First-principles data

r2SCAN with HSE06's shift run on HfLaOx glass (Hf:La = 91:9) (remark: a learned potential made the glass) finished: computed Tauc gap = 5.55 eV, refractive index at 633 nm = 2.088
r2SCAN+rVV10 run on Si-Ca-B-O-N glass (cation ratio Si:Ca:B = 52:36:12, N/(N+O) = 0.42) (remark: a learned potential made the glass) finished: mean bond length = 2.011 Å, formation energy = -2.29 eV/atom